Simulation summary

| Crystal | Symmetry | System | Method | Remark | Result |
|---|---|---|---|---|---|
| SnBr2 | Pnma, #62 | under uniaxial strain of +1.5% in the [001] direction | LDA | doubtful | hole mass (harmonic mean over directions) 0.808 m_e |
| ZrSrSO6 | P312, #149 | - | r²SCAN | doubtful | hole mass (harmonic mean over directions) 3.465 m_e |
| Hf2PtNiSi2 | R3m | - | PBEsol | - | hole mass (harmonic mean over directions) 0.712 m_e |
| C6H18BGaO | P2_1/c, #14 | - | r2SCAN+D3(BJ)-ATM | doubtful: the cell isn't fully relaxed | hole mass (harmonic mean over directions) 4.281 m_e |
| Be2Si2P3As | C2 | - | GLLB-SC | - | hole mass (harmonic mean over directions) 0.301 m_e |
| Zr3Pb4O10 | I4/mmm, #139 | - | PBEsol | - | hole mass (harmonic mean over directions) 0.581 m_e; median energy of the optical transitions 5.546 eV |
| Sc4Sr3O9 | R3, #146 | using the Sr3Lu4O9 cell parameters | r²SCAN | doubtful | hole mass (harmonic mean over directions) 2.049 m_e |
| ZrPbF6 | Cmme, #67 | - | optB88-vdW | - | hole mass (harmonic mean over directions) 0.910 m_e |
| Y2SSe2 | C2/m, #12 | - | AM05 | - | hole mass (harmonic mean over directions) 0.544 m_e |
| ilmenite-type ZnSiO3 | R-3, #148 | under uniaxial strain of +1.2% in the [0001] direction | SOGGA | doubtful | hole mass (harmonic mean over directions) 2.600 m_e |
| Sn3S4Se2 | - | 2D sheet | r²SCAN | - | hole mass (harmonic mean over directions) 0.424 m_e |
| MgCaRb2Sb2 | P-4m2, #115 | under uniaxial strain of +0.5% in the [001] direction | r²SCAN | doubtful | hole mass (harmonic mean over directions) 0.884 m_e |
| PbSrO2 | P-3m1, #164 | - | r²SCAN | - | hole mass (harmonic mean over directions) 0.849 m_e |
| TiMg2O4 | I-42d, #122 | - | PBEsol | - | hole mass (harmonic mean over directions) 2.515 m_e |
| SnPtZrSe6 | P3m1, #156 | - | MGGAC | doubtful: the gap is so narrow that the bands may be inverted | hole mass (harmonic mean over directions) 0.701 m_e |
| tetragonal HfSrO3 | I4/mcm, #140 | uniaxially strained by +1.5% along [110], zero transverse strain | SCAN+rVV10 | doubtful | hole mass (harmonic mean over directions) 2.164 m_e |